Computed values

- Al6Cu6Zr [Immm]: r2SCAN ħω_p (intraband, unscreened) 5.03 eV, smallest eigenvalue of the unscreened plasma frequency tensor 4.60 eV, lowest plasmon frequency 16.41 eV, localized surface plasmon resonance quality factor −ε1/ε2 at 633 nm 0.05, solar absorptance αs (opaque) 39 %, luminous transmittance T_lum for a 10 nm thin film 22 %
- Zn11Ba3 [Immm]: r2SCAN ħω_p (intraband, unscreened) 3.52 eV, smallest eigenvalue of the unscreened plasma frequency tensor 2.57 eV, lowest plasmon frequency 10.20 eV, localized surface plasmon resonance quality factor −ε1/ε2 at 633 nm 0.39, solar absorptance αs (opaque) 35 %, luminous transmittance T_lum for a 10 nm thin film 24 %